Computed values

Crystal, Space group, Case, Functional, Remark, Result
the reaction Ti(N(CH3)2)2(CH3)Cl* + H* → Ti(N(CH3)2)2Cl* + CH4* on Al-terminated γ-TiAl(110), -, -, harmonic transition-state theory on rev-vdW-DF2, this method missed its lab check on barriers, "log10 of the forward rate constant in site⁻¹ s⁻¹ at 200 °C and unit coverages -0.1; log10 of the forward rate constant in site⁻¹ s⁻¹ at 300 °C and unit coverages 2.3; log10 of the forward rate constant in site⁻¹ s⁻¹ at 400 °C and unit coverages 4.0; log10 of the reverse rate constant in s⁻¹ at 300 °C, per site at unit coverages -3.0"
an isolated pair of neutral Se and Cs atoms, -, "lowest electronic state found, classical scattering by the repulsive part of the potential, Se striking Cs at rest, by laboratory energy", scalar-relativistic r²SCAN, not checked against measurements, Sn(E = 159 eV) 406 eV Å²; Sn(E = 478 eV) 743 eV Å²; Sn(E = 1594 eV) 1340 eV Å²; Sn(E = 4783 eV) 2100 eV Å²
diamond cubic Si, Fd-3m, "In on Si's site next to In on Si's site, charge -1, spin 1/2, about D3d symmetry, nucleus: Si with 4 Si at 2.34 to 2.36 Å, 7.55 Å from the atom with the most spin, mean of 6 alike", PBEsol on HSE06 geometries, -, net spin within the atom's Voronoi cell 0.009 electrons
otherwise bare Si(001)-(2×1), -, "reaction CH3* + H* → CH4(g) (recombinative desorption) at neighbouring atoms of two dimers in one row (Ge-CH3 and Ge-H), 2.36 nm² cell", rev-vdW-DF2//r²SCAN+rVV10, not checked against measurements; the reference surface relaxed to a lower form, "E_rxn to fully separated products 0.38 eV; reaction energy, final state = products on the surface before desorption 0.22 eV; desorption energy of the gaseous product 0.16 eV"
the gas-phase ion-pair formation e⁻ + ZnH(OMe) → ZnH⁻ + OCH3⁺ (rearranged) + e⁻, -, -, r²SCAN-D4//ωB97X-D3(BJ), not checked against measurements, 0 K thermochemical limit for the reaction 10.19 eV
gas-phase dissociation InMe3(NCMe) → InMe2(NCMe) + CH3, -, NCMe: acetonitrile, B2GP-PLYP-D3(BJ)//ωB97X-D3(BJ), not checked against measurements, bond dissociation energy (BDE) at 0 K 2.76 eV
the gas-phase dissociative electron attachment e⁻ + NiF3 → NiF2 + F⁻, -, -, r²SCAN-D4//ωB97X-D3(BJ), not checked against measurements, 0 K thermochemical limit for the reaction -0.78 eV
amorphous InGaZnO4, -, "Ga atom (bonded to 5 O; 3.12 Å from the defect) at interstitial H (charge -1; as H on metal; nearest metals Zn at 1.6 Å, Zn at 1.7 Å, Zn at 3.0 Å, Ga at 3.1 Å and Zn at 3.2 Å)", DFT-r2SCAN, such values missed their lab check; a learned potential made the glass; usually not the lowest form at this charge, ⁷¹Ga quadrupole coupling constant (C_Q) -13.9 MHz; η (EFG) 0.70
"bare iridium(111) versus amorphous SiO2, OH coverage 4.1 nm⁻²", -, "initial uptake of RuO4 with no inhibitor, precursor at 10 Pa", transition-state theory on rev-vdW-DF2//r²SCAN+rVV10 (no better than guessing on published processes), "this method missed its lab check on sticking probabilities; first steps on ideal surfaces, not a film's selectivity; one patch of a glass that a learned potential made; the limits are for a further step that takes 1 s or no time; the slab has a lower form; this approach missed its lab check on selectivity; uptake on Ir(111) may be too high", "lower bound on the uptake rate on Ir(111) relative to that on SiO2 at 150 °C, as log10 12.2; lower bound on the uptake rate on Ir(111) relative to that on SiO2 at 250 °C, as log10 10.7; lower bound on the uptake rate on Ir(111) relative to that on SiO2 at 350 °C, as log10 9.6; upper estimate of log10 of the uptake rate on Ir(111) relative to SiO2 at 150 °C 24.7; upper estimate of log10 of the uptake rate on Ir(111) relative to SiO2 at 250 °C 23.1; upper estimate of log10 of the uptake rate on Ir(111) relative to SiO2 at 350 °C 21.9"
am-HfO2 with 6.7 F per nm² of surface, -, "reaction Hf(C2H5)3* + F* → Hf vacancy + HfF(C2H5)3(g) at a top Hf atom (originally bonded to 5 F and 1 O), 1.19 nm² cell", ωB97M-V//r²SCAN+rVV10, "not checked against measurements; one patch of a glass that a learned potential made; the surface is metastable, as it has a lower form", desorption energy of the volatile etch product 4.10 eV
adsorbate-free Ru(0001), -, "surface Ru atom (bonded to 9 Ru, and to Br of the adsorbate; level with the adsorbate-free surface's top heavy atom; one of 4 alike) beside intact adsorbed TiBr4, coverage 0.99 per nm²", r²SCAN ΔSCF on r²SCAN+rVV10 geometries, "its lab check passed, but had no case like this; partly dissociated, with a bond stretched by over 18%", "EB(Ru 3d5/2) (EF = 0, calibrated to one experimental line) 279.63 eV; ruthenium 3d5/2 core-electron binding energy shift (ΔCEBE) from the same level in the substrate -0.36 eV; initial-state Ru 3d5/2 chemical shift referenced to the substrate signal -0.30 eV; screening component of the substrate-referenced ruthenium 3d5/2 binding-energy shift -0.06 eV"
amorphous Ga-Zn-O with Ga:Zn = 2:1, -, "Zn atom (bonded to 3 O and 1 H; to 4 O without the defect; 1.69 Å from the defect) at an O vacancy holding one H (charge -1; as H on metal; the missing O was bonded to 2 Ga and 1 Zn; nearest metals Ga at 1.3 Å, Ga at 2.0 Å, Zn at 2.1 Å, Ga at 3.1 Å and Ga at 3.3 Å)", DFT-r2SCAN, "such values missed their lab check; a learned potential made the glass; metals trap two of the electrons, and in HSE06 such forms are almost never as stable as charge +1; the sign means little, as η is near 1", C_Q(⁶⁷Zn) -26.8 MHz; η (EFG) 0.94
reaction NiCp(NO)* → Ni(cyclo[CCHCHCHCH])(NO)* + H* on Ni/Si-terminated NiSi(111), -, -, optB88-vdW//rev-vdW-DF2, this method puts whole depositions too far uphill, "surface reaction energy ΔE, each adsorbate in its own cell -0.08 eV"
InAl7N8 (indium aluminum nitride), "Cm, No. 8", "substitutional Cd on the In site, an ordered alloy", DD-RSH-CAM, a lower state may be missing; this method missed its lab check on levels, emission FWHM at 300 K for electron capture in charge state 0 0.54 eV
NH3-covered Al-terminated θ-CuAl2(001), -, 1.46 nm² cell, rev-vdW-DF2, not checked against measurements, "average binding energy per adsorbate at 0.7 per nm², with negative meaning bound -0.91 eV; average binding energy per adsorbate at 2.7 per nm², with negative meaning bound -0.85 eV; average binding energy per adsorbate at 4.1 per nm², with negative meaning bound -0.75 eV; average binding energy per adsorbate at 5.5 per nm², with negative meaning bound -0.68 eV"
amorphous In-Ga-O with In:Ga = 3:1, -, "O atom (bonded to 3 In at 2.07 to 2.15 Å), defect-free, quenched sample 4", DFT-r2SCAN, such values missed their lab check; a learned potential made the glass, ¹⁷O quadrupole coupling constant (C_Q) 4.99 MHz; η (EFG) 0.76
"P42/nmc tetragonal ZrO2, Nd on 6.25% of cation sites, compensating O vacancies on 1.56% of O sites", -, "stress-free, one quasi-random Zr30Nd2O63 cell", r²SCAN+rVV10, "the cell is held, and may deform if free", mean Born effective charge on Nd atoms 4.14 e; mean Born effective charge on Zr atoms 5.43 e; mean Born effective charge on O atoms -2.71 e
MgAl2O4 spinel, Fd-3m, Fe on Al's site, DFT-r2SCAN, -, "shortest Fe–O separation, defect charge +1 1.90 Å; displacement of Fe from the lattice site in charge state +1 0.00 Å; shortest Fe–O separation, defect charge -1 2.08 Å; displacement of Fe from the lattice site in charge state -1 0.00 Å"
the aqueous cleavage of the Si-N bond of Si(NHSiH3)3-NH2 (a cluster model of silicon nitride) by HF with H3O⁺, -, "3 further explicit waters, etchant at 1 mol/L, its parts already together, associative path", PBE0-D3(BJ)/SMD//B3LYP-D4, this method missed its lab check, ΔGPC relative to isolated reactants (T = 25 °C) -102.8 kJ mol⁻¹
aqueous cleavage of the Si-O bond of SiF2-O in the ring SiF2O(SiH2O)3 (a cluster model of SiO2) by F⁻, -, "3 further explicit waters, etchant at 1 mol/L, associative path", ωB97M-V/SMD//B3LYP-D4, this method missed its lab check, "Eel(INT3, adduct) − Eel(separated reactants) -74.4 kJ mol⁻¹; TS4 electronic energy relative to infinitely separated reactants (Si-O bond scission) -64.1 kJ mol⁻¹; electronic energy of the post-reaction complex with respect to the separated reactants -90.6 kJ mol⁻¹"
a free-standing (211) film of 5 cation layers cut from antipolar orthorhombic (Pbca) Hf0.5Zr0.5O2, -, "indexed on a 10.0 × 5.2 × 5.1 Å cell, Hf and Zr in alternate planes, with 8 H2O taken up on each face per 90 Å² cell", LDA on r²SCAN+rVV10 geometries, the same calculation in r2SCAN+rVV10 missed its lab check, "E_surf (mean of both faces, relative to the crystal and free H2O at 0 K) -0.68 J/m²; total-energy change on adsorption per H2O added to the pristine slab (negative if stabilizing) -1.529 eV"
hydroxyl-terminated α-Al2O3(0001) at a bridging OH coverage of 15.3 nm⁻², -, "Al atom (in C2H6AlO; bonded to O and C, and to 2 O of the surface) of the adsorbed product of the step O-AlEt2* + H2O → O-AlEt(OH)* + C2H6 (earlier: AlEt3 monomer binds at O-H and loses Et as C2H6), coverage 0.73 per nm²", r²SCAN+rVV10, the product may have lower forms, d_Al-O 1.76 Å; d_Al-C 1.98 Å; d_min(Al_ads–O_surf) 1.76 Å; max. Al-O bond length (adsorbate-substrate) 1.87 Å; height above the topmost non-hydrogen atom of the adsorbate-free surface 1.4 Å
zinc orthostannate (Zn2SnO4), "P4122, No. 91", "substitutional In on the Zn site, on the 4a site with 6 O neighbours at a mean 2.13 Å, in the growth that favours it most, with chemical potentials relative to the elements of -0.42 eV for In and -0.48 eV for Zn", r²SCAN with HSE06 band edges, not checked against measurements, E_form at the VBM (q = +1) -2.74 eV; defect formation energy E^f for a mid-gap Fermi level -1.10 eV
gaseous diethyl sulfide (Et2S), -, "C atom (bonded to 2 H, C and S; one of 2 alike), isolated molecule", r²SCAN ΔSCF on r²SCAN+rVV10 geometries, -, C 1s XPS binding energy on the vacuum scale with single-line experimental calibration 291.08 eV; carbon 1s core-electron binding energy shift (ΔCEBE) from C bonded to 4 H in gaseous CH4 0.24 eV; initial-state contribution to the carbon 1s chemical shift from carbon with 4 bonded hydrogen neighbours in CH4 vapour 1.32 eV; C 1s final-state shift (screening part only) vs. C bonded to 4 H in CH4(g) -1.08 eV